Calculated properties

MACE-MPA-0 (machine-learned potential) predicts that ordered Sr₀.₅Ca₀.₅O in Pnma has a heat of formation of -2.9 eV per atom. PBE predicts that Pb2ZrTiO6 in P4mm (remark: doubtful) has a crystal density of 7.560 g/cc.